DFT results

compound  case  functional  remark  result
reduced-density amorphous InGaZnO4 (ρ = 4.75 g cm⁻³)  O atom (of a hydroxyl; neighbours Ga at 1.91 Å (which has 4 O), Zn at 1.93 Å (3 O); H at 0.994 Å; 0.99 Å from the defect) at two interstitial H from a split H2 (charge 0; as one H on metal and a hydroxyl; the metals nearest to either H are Zn at 1.6 Å, Ga at 2.5 Å, Zn at 2.5 Å, Ga at 3.2 Å and In at 3.7 Å)  HSE06 on r2SCAN geometries  such values missed their lab check; a learned potential made the glass  oxygen-17 quadrupolar coupling C_Q 6.08 MHz; electric field gradient asymmetry parameter 0.71
amorphous In-Ga mixed oxide with a molar In-to-Ga ratio of 3:1  O atom (bonded to 3 In and 1 Ga; 2.92 Å from the defect) at an O vacancy (charge +2; the missing O was bonded to 3 In and 1 Ga; nearest metals In at 2.1 Å, Ga at 2.4 Å, In at 2.5 Å, In at 2.7 Å and Ga at 3.3 Å)  HSE06 on r2SCAN geometries  such values missed their lab check; a learned potential made the glass  oxygen-17 quadrupolar coupling C_Q 1.90 MHz
amorphous In-Zn mixed oxide with a molar In-to-Zn ratio of 1:3  O atom (bonded to 2 In and 1 Zn at 1.90 to 2.12 Å), defect-free, quenched sample 5  r2SCAN meta-GGA  such values missed their lab check; a learned potential made the glass  oxygen-17 quadrupolar coupling C_Q -3.05 MHz; electric field gradient asymmetry parameter 0.77
amorphous InGaZnO_x (In/Ga/Zn molar ratio 1/4/1)  O atom (bonded to 1 In and 2 Ga; 2.87 Å from the defect) at an O vacancy holding one H (charge -1; as H on metal; the missing O was bonded to 1 In, 2 Ga and 1 Zn; nearest metals Zn at 2.1 Å, In at 2.2 Å, Ga at 2.2 Å, Ga at 2.8 Å and Zn at 3.1 Å)  r2SCAN meta-GGA  such values missed their lab check; a learned potential made the glass; it may ionize in a larger cell; metals trap two of the electrons, and in HSE06 such forms are almost never as stable as charge +1  oxygen-17 quadrupolar coupling C_Q 3.67 MHz; electric field gradient asymmetry parameter 0.78